Computed values

Task: estimate the HSE06 result for a neutral Mg vacancy in Mg2LaZn4 in I4/mmm (28-atom cell).
Answer: density of states N(E) averaged over approximately E_F ± 0.4 eV 0.367 states/eV per atom

Q: What does PBEsol give for a neutral C vacancy (site 3 of 7) in Ta4Zr3C7 in P1, no. 1 (42 atoms/cell)?
A: The density of states N(E) averaged over approximately E_F ± 0.4 eV is 0.257 states/eV per atom.

Q: What does PBEsol give for a (010)-oriented surface of TiVLiSe4 in Cm, no. 8 (3.5 Å thick layer)?
A: The CBM depth below vacuum is 5.21 eV.

Task: estimate the PBEsol result for SnLaMg2Ge in I4mm, no. 107.
Answer: density of states N(E) averaged over approximately E_F ± 0.2 eV 0.469 states/eV per atom, VRH shear modulus G 26.40 GPa, Young's modulus (Voigt–Reuss–Hill average) 68.80 GPa, single-crystal elastic constant C11 93.15 GPa, single-crystal elastic constant C12 41.83 GPa and single-crystal elastic constant C13 40.98 GPa

Task: estimate the r²SCAN result for Pb2Ca2SbBiS in I4mm, no. 107.
Answer: V/N 32.4 Å³ per atom

Task: estimate the r²SCAN result for Ga replacing Al (next to 11 Al and 1 Ni) in Al8Ni in I4/mmm, no. 139 (1-in-24 replacement).
Answer: density of states N(E) averaged over approximately E_F ± 0.4 eV 0.399 states/eV per atom

Q: What does PBEsol+DMFT give for a neutral Co antisite on the Ir site in Co3IrHf4 in R-3m, no. 166 (32 atoms/cell)?
A: The largest long-lived d-shell local moment in the paramagnetic state is 0.721 Bohr magnetons and the largest instantaneous d-shell magnetic moment is 1.550 Bohr magnetons.

Q: What does HSE06 give for a (010)-oriented surface of Ga4InAsSb4 in Cm, no. 8 (4.3 Å thick layer)?
A: The specific surface energy is 0.39 J/m^2.